First-principles data

trigonal NbNi$_2$TiZn$_2$ in P$\bar{3}$m1, +1% uniaxial deformation along [1$\bar{1}$00] by HSE -> calculated band gap 0.00 eV
rhombohedral Ba$_2$O$_9$SrW$_2$ in R$\bar{3}$m by GGA-PBEsol -> calculated band gap 2.71 eV